{"compound": "LiTaSe3", "space_group": "C2", "method": "r2SCAN+rVV10", "net magnetic moment [μB/atom]": 0.00}
{"compound": "copper(I) vanadate", "space_group": "I-42m", "method": "r2SCAN+U", "net magnetic moment [μB/atom]": 0.00}
{"compound": "CePdIn4", "space_group": "Cmcm", "method": "r2SCAN", "remark": "the magnetic order is undecided", "net magnetic moment [μB/atom]": 0.00}
{"compound": "pyrochlore Y2Hf2O7", "space_group": "Fd-3m", "method": "PBE0", "net magnetic moment [μB/atom]": 0.00}
{"compound": "Al9CrO12(BO3)2", "space_group": "P1", "method": "r2SCAN+U", "remark": "the magnetic order is undecided", "net magnetic moment [μB/atom]": 0.10}
{"compound": "Tb5MgIn3", "space_group": "P63/mcm", "method": "r2SCAN", "remark": "4f moments left out; the magnetic order is undecided", "net magnetic moment [μB/atom]": 0.12}
{"compound": "CsSmCdSe3", "space_group": "Cmcm", "method": "r2SCAN+rVV10", "remark": "4f moments left out", "net magnetic moment [μB/atom]": 0.00}
{"compound": "NiMnFeS4", "space_group": "Imma", "method": "r2SCAN", "net magnetic moment [μB/atom]": 0.14}
{"compound": "indium monosulfide", "space_group": "P63/mmc", "method": "optB86b-vdW", "net magnetic moment [μB/atom]": 0.00}
{"compound": "Sr2CaWO6", "space_group": "P21/c", "method": "HSE06", "net magnetic moment [μB/atom]": 0.00}
{"compound": "HgBeS2", "space_group": "I-42d", "method": "HSE06", "net magnetic moment [μB/atom]": 0.00}
{"compound": "cesium tetrabromozincate", "space_group": "Pnma", "method": "r2SCAN", "net magnetic moment [μB/atom]": 0.00}
{"compound": "Cu2HgIn2S5", "space_group": "Cm", "method": "HSE06", "net magnetic moment [μB/atom]": 0.00}
{"compound": "B6P", "space_group": "R-3m", "method": "r2SCAN", "net magnetic moment [μB/atom]": 0.00}
{"compound": "PdAsSe", "space_group": "P213", "method": "PBEsol", "net magnetic moment [μB/atom]": 0.00}
{"compound": "NbWNi6", "space_group": "P4/mmm", "method": "r2SCAN", "net magnetic moment [μB/atom]": 0.00}
{"compound": "Ag2HgGeSe4", "space_group": "I-4", "method": "r2SCANh", "net magnetic moment [μB/atom]": 0.00}
{"compound": "K2PtCl6-type rubidium hafnium chloride", "method": "r2SCAN+rVV10", "net magnetic moment [μB/atom]": 0.00}
{"compound": "MnFe3Ga2", "space_group": "C2/c", "method": "r2SCAN", "net magnetic moment [μB/atom]": 1.66}
{"compound": "mercurous fluoride", "space_group": "I4/mmm", "method": "r2SCAN+D4", "net magnetic moment [μB/atom]": 0.00}
{"compound": "aragonite calcium carbonate", "space_group": "Pnma", "method": "r2SCAN", "net magnetic moment [μB/atom]": 0.00}
{"compound": "Ba5Nb2O9(O2)", "space_group": "C2/c", "method": "HSE06", "net magnetic moment [μB/atom]": 0.00}
{"compound": "Sr6ScGa(BO3)6", "space_group": "R-3", "method": "r2SCAN", "net magnetic moment [μB/atom]": 0.00}
{"compound": "Pd4Sn", "space_group": "I4/m", "method": "r2SCAN", "net magnetic moment [μB/atom]": 0.00}
{"compound": "RbCu4Se3", "space_group": "P4/mmm", "method": "r2SCAN+rVV10", "net magnetic moment [μB/atom]": 0.00}
{"compound": "Hg2CdSeS2", "space_group": "Cmc21", "method": "r2SCAN+rVV10", "net magnetic moment [μB/atom]": 0.00}
{"compound": "ordered Zr0.75Ti0.25O2", "space_group": "P-43m", "method": "r2SCAN", "net magnetic moment [μB/atom]": 0.00}
{"compound": "Na2ZnGeO4", "space_group": "Pc", "method": "HSE06", "net magnetic moment [μB/atom]": 0.00}
{"compound": "Cu2MgSiSe2S2", "space_group": "C2", "method": "HSE06", "net magnetic moment [μB/atom]": 0.00}
{"compound": "Si2BP", "space_group": "R3m", "method": "r2SCAN", "net magnetic moment [μB/atom]": 0.00}
{"compound": "Cu2SnTeSe2", "space_group": "Cmc21", "method": "HSE06+D3", "net magnetic moment [μB/atom]": 0.00}
{"compound": "Na5Ca2", "space_group": "R-3m", "method": "r2SCAN", "remark": "the magnetic order is undecided", "net magnetic moment [μB/atom]": 0.03}